First-principles data

formula & symmetry & system & functional & remark & surface energy γ [J/m²] \\
\hline
MgVRu2 & P4/mmm & (110) surface, 8.4 Å film & HSE06 & doubtful: it includes the strain energy of another functional's geometry & 2.50 \\
Se4 Sn1 Y5(100) surface & I4/m & 4.6 Å film & HISS & doubtful: it includes the strain energy of another functional's geometry & 0.88 \\
C3 Ti2 W2(001) surface & C2/m & 10.3 Å film & HISS & doubtful: it includes the strain energy of another functional's geometry & 2.97 \\
PtNi3 & C2/m & (010) surface, 6.5 Å film & HSE06 & doubtful: it includes the strain energy of another functional's geometry & 1.88 \\